Simulation summary

compound; space group; case; method; result; lab value
SrIrRhB2; F222; 1:1 superlattice; r2SCAN; density of states within about 0.4 eV of the Fermi level 0.196 states/eV per atom; -
PtSi2; Fm-3m; -; LDA; density of states within about 0.4 eV of the Fermi level 0.303 states/eV per atom; -
L10 NiFe; -; -; HSE06; "density of states within about 0.4 eV of the Fermi level 0.520 states/eV per atom; spin polarisation near the Fermi level -63.23 %; largest spin moment on one atom 3.257 μB"; Fe0.5Ni0.5 (alloy, Fm-3m): ordered moment = 2.6 μB (for Fe, neutron diffraction and magnetometry)
Pt3PdCoNiGe6; Pm; -; HSE06; density of states within about 0.4 eV of the Fermi level 0.143 states/eV per atom; -
MnCo2Sn; P4/mmm; -; LDA; "density of states within about 0.4 eV of the Fermi level 0.603 states/eV per atom; spin polarisation near the Fermi level 24.27 %; largest spin moment on one atom 2.996 μB"; MnCo2Sn (L2_1, Fm-3m): ordered moment = 4 μB (for Mn)
Zr4MnFeZn2; P4/mmm; 1:1 superlattice; LAK; density of states within about 0.4 eV of the Fermi level 0.506 states/eV per atom; -
ordered YSn0.5Ge0.5; C2/m; 4:4 superlattice; r2SCAN; density of states within about 0.4 eV of the Fermi level 0.486 states/eV per atom; -
ScTiRuCo; P4mm; -; TM; "density of states within about 0.4 eV of the Fermi level 0.418 states/eV per atom; spin polarisation near the Fermi level 32.53 %; largest spin moment on one atom 0.784 μB"; -